Calculations on the reaction Hf-O + H2 → Hf-H + H-O of one molecule with one Hf-O bond in amorphous Hf₂Si₂O₅N₂ network (at one 2.11 Å bond picked as typical, with the attacked Hf bonded to 4 O and 2 N, and the leaving O to 1 Si and 2 Hf at angles of 97° and 100° to the bond, in the product) with r²SCAN+rVV10 (remark: a learned potential made the glass; other bonds change too; the search may have missed a lower form) yield a QTAIM charge of the attacked Hf center of 2.45 e, an atoms-in-molecules (AIM) net charge of the leaving oxygen of -1.45 e, a q_Bader(attacking H of the molecule) of -0.52 e and a net Bader charge on the transferring H of 0.64 e.
Calculations on CH₂CHCH₂ adsorbate on RhSi(011) in the MnP structure type (axis setting b < a < c), Si-terminated and precovered with 15.2 Si atoms per nm² (1.58 nm² cell) with optB88-vdW//rev-vdW-DF2 (remark: the same calculation in rev-vdW-DF2 missed its lab check on clean surfaces) yield an E_f (vs. CH₄(g), H₂(g)) of 1.93 eV and a ΔE_ads relative to the clean surface (positive = weaker adsorption) of -0.18 eV.